ZrMoN2 (zirconium molybdenum nitride) [P-6m2, #187] by DFT (PBE) → DOS near EF (about ±0.2 eV) 0.255 states/eV per atom, mean Fermi velocity ⟨vF⟩ 2.238 10⁵ m/s
LiInSnO4 (lithium indium tin oxide) [Pmc21, #26] by DFT (PBEsol) → formation energy from the elements -1.67 eV per atom